DSH gives PtHf3S7Se [#156] a theoretical band gap E_g of 1.24 eV.

GGA-PBEsol predicts that Ir7Pd2 [P-31m] (remark: without LO-TO splitting) has a highest optical phonon frequency at Γ of 217 cm-1.

r2SCAN+D3(BJ) gives C10H8I2N2Pt [#15] (at 1 GPa) (remark: doubtful) a hole effective mass m_h* harmonically averaged over directions of 2.473 m_0.

WC predicts that BaPbAu2As2 (barium lead gold arsenide) [#164] has a DOS near E_F (about ±0.2 eV) of 0.171 states/eV per atom.

HSE06 gives ScIn2AlN4 (scandium indium aluminum nitride) [#123] a theoretical E_g (direct) of 2.460 eV.

GGA-PBEsol predicts that Ca2ZrSnS6 (calcium zirconium tin sulfide) [#14] has a CBM effective mass of 0.49 m_0.

rVV10 predicts that NiTa2Br12 (nickel tantalum bromide) [#2] has a lowest optical-branch frequency at the BZ center (negative for an imaginary mode) of 37.10 cm-1.

DD-PBE0 gives C4H3BrN2 [P21/c] (at 6 GPa) a theoretical E_g (direct) of 4.952 eV.

HSE06 gives Y3AlN (yttrium aluminum nitride) [#221] a DOS near E_F (about ±0.2 eV) of 0.334 states/eV per atom.

r²SCAN gives Hf6C2B [#162] (P-31m order with 67% unlike pairs) a mean atomic volume of 16.8 Å³ per atom.

PET-OMAD-S+D3(BJ) (machine-learned potential) predicts that Sr2GeO4 [#70] (-0.8% uniaxial strain along [100]) has a strain energy of 0.376 meV atom⁻¹ and a uniaxial stress (+ tensile, − compressive) of -0.977 GPa.

HSE06+D3 predicts that gray Se (+1.5% shear strain between [0001] and [1-100]) has an avg. NN distance r_NN of 2.349 Å, a minimum first-shell distance around Se of 2.349 Å and a maximum first-shell Se–neighbour separation r_max of 2.349 Å.